Formula & System & Method & Remark & Result \\
\hline
AlH(CH$_3$)$_2$_ad on the Al$_3$Sc(111) facet terminated by both Al and Sc and already bearing N(CH$_3$)$_2$ at a surface density of 4.3 nm⁻² & periodic surface cell of 1.16 square nanometres & r2SCAN+rVV10//rev-vdW-DF2 & the same calculation in rev-vdW-DF2 missed its lab check on clean surfaces & adsorption energy (negative if bound) -1.66 eV \\
SiMe3(NMe2) adsorbed on fluorinated bixbyite In2O3(111), with 10.1 F per nm² & associative (non-dissociative) adsorption at 0.56 nm⁻² & rev-vdW-DF2//r2SCAN+rVV10 & not checked against measurements; one of several forms of this termination & adsorption energy (negative if bound) -1.25 eV \\
(CH$_3$)$_3$CNH$_2$ adsorbed on the Mo(110) surface with 2.3 preadsorbed acetylacetonate ligands per nm² & 1.75 nm² cell, acac: acetylacetonate & rev-vdW-DF2 & this method missed its lab check on clean surfaces; the layer has a lower arrangement that the search missed & adsorption energy (negative if bound) -0.91 eV \\
Rh(CH2CHCH2)(CO)2 adsorbed on Si-terminated MnP-type RhSi(011) (axes b < a < c) precovered with 7.6 CH3 per nm² & 1.58 nm² cell & optB88-vdW//rev-vdW-DF2 & the same calculation in rev-vdW-DF2 missed its lab check on clean surfaces; the layer rearranges into a higher form than its reference, and a lower one may exist; the search may have missed a lower arrangement of the layer & adsorption energy (negative if bound) -0.52 eV; change in adsorption energy from the clean surface (positive if weaker) 2.22 eV \\
C2H2 adsorbed on bare monoclinic ZrO2(-111) & coverage 0.75 per nm², intact & r2SCAN+rVV10 & - & adsorption energy (negative if bound) -1.10 eV \\
SiMe3(NMe2) adsorbed on AlN(10-10), with one OH on each top Al and one H on each top N & associative (non-dissociative) adsorption at 1.08 nm⁻² & r2SCAN+rVV10 & not checked against measurements; the surface is metastable, as it has a lower form & adsorption energy (negative if bound) -0.75 eV \\
W(NtBu)2(NMe2)2 adsorbed on a free monolayer of WS2 & associative (non-dissociative) adsorption at 0.72 nm⁻² & rev-vdW-DF2//r2SCAN+rVV10 & not checked against measurements & adsorption energy (negative if bound) -0.80 eV \\
RuCl4 adsorbed on the Al-terminated (100) face of RuAl after preadsorption of 2.8 CH3CH(CH2)CH3 species per nm² & 1.07 nm² cell & RPBE//rev-vdW-DF2 & the same calculation in rev-vdW-DF2 missed its lab check on clean surfaces; the layer rearranges into a higher form than its reference, and a lower one may exist & adsorption energy (negative if bound) -3.24 eV; change in adsorption energy from the clean surface (positive if weaker) 2.26 eV \\